## bare α-Al2O3(0001), C atom (bonded to 2 H, N and C) of intact adsorbed HNEtMe, coverage 0.73 per nm²
HSE06 ΔSCF on r²SCAN+rVV10 geometries results
remark: not checked against measurements
core-level C 1s binding-energy shift (relative to C bonded to 2 H, N and C in gaseous HNEtMe): 0.35 eV

## bare Pt(111), C atom (bonded to 3 H and C; C-C 1.49 Å) of intact adsorbed acetylacetone (enol), coverage 0.94 per nm²
RPBE ΔSCF on r²SCAN+rVV10 geometries results
remark: not checked against measurements
core-level C 1s binding-energy shift (relative to C bonded to 3 H and C in gaseous Hacac, 1.49 Å from its heavy neighbour, after adding the adsorbate-free surface's work function): -1.05 eV

## α-cristobalite SiO2(101) with 4.9 single silanols per nm², C atom (in C3H9O4Si; bonded to 3 H and Si) of the adsorbed product of the step O-SiHMe(OEt)* + O3 → O-SiMe(OEt)(OOOH)* (earlier: SiHMe(OEt)2 binds at O-H and loses OEt as EtOH), coverage 0.61 per nm²
HSE06 ΔSCF on r²SCAN+rVV10 geometries results
remark: not checked against measurements; the product may have lower forms
core-level C 1s binding-energy shift (relative to C bonded to 3 H and Si in gaseous SiHMe(OEt)2): 0.42 eV

## clean W(110), C atom (in C8H10O2Ru; bonded to O and Ru, and to 3 W of the surface; one of 2 alike) of the adsorbed product of the step Ru(dmbd)(CO)3 → Ru(dmbd)(CO)2* + CO* (dmbd = 2,3-dimethylbutadiene), coverage 0.88 × 10¹⁴ cm⁻²
r²SCAN ΔSCF on r²SCAN+rVV10 geometries results
remark: not checked against measurements; the product may have lower forms
core-level C 1s binding-energy shift (relative to C bonded to O and Ru in gaseous Ru(dmbd)(CO)3, after adding the adsorbate-free surface's work function): -3.73 eV
initial-state part of the C 1s shift (relative to C bonded to O and Ru in gaseous Ru(dmbd)(CO)3, after adding the adsorbate-free surface's work function): -0.23 eV
final-state (screening) part of the C 1s shift (relative to C bonded to O and Ru in gaseous Ru(dmbd)(CO)3, after adding the adsorbate-free surface's work function): -3.50 eV

## Ru(0001), with a quarter layer of O in hcp hollows (2×2), C atom (bonded to 2 H, N and C; one of 2 alike) of intact adsorbed SiH3(NEt2), coverage 0.99 per nm²
RPBE ΔSCF on r²SCAN+rVV10 geometries results
remark: not checked against measurements; at best metastable, as a reacted form is lower; the hole is probably overscreened in this small cell
core-level C 1s binding-energy shift (relative to C bonded to 2 H, N and C in gaseous SiH3(NEt2), after adding the adsorbate-free surface's work function): -0.58 eV

## TiO2(101) (anatase, clean surface), C atom (bonded to O, and to Ti of the surface) of intact adsorbed CO, coverage 0.86 × 10¹⁴ cm⁻²
r²SCAN ΔSCF on r²SCAN+rVV10 geometries results
remark: not checked against measurements; less sure, as electrons probably drifted into a level that the hole pulls down
core-level C 1s binding-energy shift (relative to C bonded to O in gaseous CO): -2.04 eV
final-state (screening) part of the C 1s shift (relative to C bonded to O in gaseous CO): -3.26 eV

## clean (111) surface of Cu2O, C atom (bonded to 2 H, C and S) of intact adsorbed EtSH, coverage 0.81 × 10¹⁴ cm⁻²
PBEsol ΔSCF on r²SCAN+rVV10 geometries results
remark: not checked against measurements; another termination may be more stable; the surface is metastable, as it has a lower form; less sure, as electrons probably drifted into a level that the hole pulls down
core-level C 1s binding-energy shift (relative to C bonded to 2 H, C and S in gaseous EtSH): -0.73 eV

## clean (11-20) surface of the 4H polytype of SiC, C atom (in CH3; bonded to 3 H, and to Si of the surface) of reacted InMe3 (split into CH3In (on C and Si), CH3 (on Si) and CH3 (on C)), coverage 0.93 × 10¹⁴ cm⁻²
HSE06 ΔSCF on r²SCAN+rVV10 geometries results
remark: not checked against measurements; other products may be lower
core-level C 1s binding-energy shift (relative to C bonded to 3 H and In in gaseous InMe3): -0.69 eV

## clean Rh(111), C atom (bonded to 2 H, N and C) of intact adsorbed HNEtMe, coverage 1.01 × 10¹⁴ cm⁻²
RPBE ΔSCF on r²SCAN+rVV10 geometries results
remark: not checked against measurements
core-level C 1s binding-energy shift (relative to C bonded to 2 H, N and C in gaseous HNEtMe, after adding the adsorbate-free surface's work function): -0.62 eV

## clean m-HfO2(-111), C atom (bonded to 3 H and C) of intact adsorbed BuSH, coverage 0.76 × 10¹⁴ cm⁻²
r²SCAN ΔSCF on r²SCAN+rVV10 geometries results
remark: not checked against measurements
core-level C 1s binding-energy shift (relative to C bonded to 3 H and C in gaseous BuSH): -0.88 eV
initial-state part of the C 1s shift (relative to C bonded to 3 H and C in gaseous BuSH): 0.04 eV
final-state (screening) part of the C 1s shift (relative to C bonded to 3 H and C in gaseous BuSH): -0.92 eV

## bare Si0.5Ge0.5(100), with buckled dimers (p(2×2)), C atom (bonded to 3 C) of intact adsorbed Ru(EtCp)2, coverage 0.82 per nm²
r²SCAN ΔSCF on r²SCAN+rVV10 geometries results
remark: not checked against measurements; one random arrangement of the alloy; partly dissociated, with a bond stretched by over 18%; less sure, as electrons probably drifted into a level that the hole pulls down
core-level C 1s binding-energy shift (relative to C bonded to 3 C and Ru in gaseous Ru(EtCp)2): -0.81 eV
final-state (screening) part of the C 1s shift (relative to C bonded to 3 C and Ru in gaseous Ru(EtCp)2): -1.86 eV

## monoclinic ZrO2, Ti-for-Zr substitution neighboring a C-for-O substitution (Ti_Zr–C_O), charge -2, on the O site with 4 Zr at 2.15 to 2.27 Å, atom: C with 1 Ti at 1.90 Å and 3 Zr at 2.17 to 2.22 Å, part of the defect
HSE06 ΔSCF on r²SCAN geometries results
remark: such values missed their lab check
core-level C 1s binding-energy shift (relative to interstitial C at charge +4): -12.00 eV